First-principles data

rev-vdW-DF2 run on (101)-oriented alpha-cristobalite SiO2 with 4.9 Q3 Si-OH surface sites per nm², band of the O-H stretch of hydrogen-bonded OH bonded to Hf and Si (mixed with the O-H stretch of hydrogen-bonded OH bonded to Si; one mode per cell) at the reacting site after the step O-HfI3* + H2O → O-HfI2(OH)* + HI (earlier: HfI4 binds at O-H and loses I as HI), cell covering 1.6 square nanometres (remark: such values missed their lab check in r2SCAN+rVV10; the product may have lower forms) finished: harmonic frequency = 3356 1/cm
harmonic transition-state theory on optB88-vdW//rev-vdW-DF2 run on elementary step Rh(CH2CHCH2)3* + H* → Rh(CH2CHCH2)2* + CH3CHCH2* on Rh(100) (remark: the same calculation in rev-vdW-DF2 missed its lab check on barriers; the saddle is only one stage's, and another may be higher; the barrier may be far too high, as the path may not begin at the reactant's lowest pose; the path may not begin at the reactant's pose; DFT didn't follow the whole path; the saddle is mainly another motion than the bond's breaking) finished: log10 k_b (s⁻¹ per site, unit coverages) at 300 °C = -0.4
DLPNO-CCSD(T)/CBS//B3LYP-D4 plus ωB97M-V/SMD solvation run on F⁻-mediated splitting of SiF3-OSiH3 (SiO2 model cluster) at its Si–O bond under aqueous conditions, associative attack at 1 molar etchant, with 2 more water molecules included explicitly (remark: this method missed its lab check) finished: ΔG(INT1, adduct) at 25 °C relative to separated reactants = -45.8 kJ/mol, ΔG of TS2 vs. separated reactants (Si–O formation, 25 °C) = -24.8 kJ/mol, ΔG(IM2) relative to isolated reactants (adduct, T = 25 °C) = -26.7 kJ/mol, ΔG(separated reactants → TS3) at 25 °C with 2 H transfers in TS3 = 16.4 kJ/mol, G_rel of the 3rd intermediate (adduct, T = 25 °C, zero at isolated reactants) = -5.8 kJ/mol, free energy of the Si–O bond-breaking transition state TS4 relative to the isolated reactants at 25 °C = -8.2 kJ/mol
r2SCAN+rVV10 run on orthorhombic (Pca2_1) Hf0.5Zr0.5O2(001) ferroelectric capacitor with Mo(110) electrodes at zero bias, 8 cation planes thick, ordered alloy, bcc Mo strained to fit the film, abrupt single-domain model, polarization counted from cubic fluorite, with Mg in place of all the outermost cations and 1 O removed for each outermost cation at its top interface (remark: not checked against measurements) finished: difference in average electron barrier height of the two interfaces (polarization up minus down) = 0.06 eV, energy difference between the two polarisation directions (upward minus downward) = -0.38 J m⁻², top electrode (TE) bias at which neither polarisation direction is energetically favoured (first-order approximation) = 0.37 V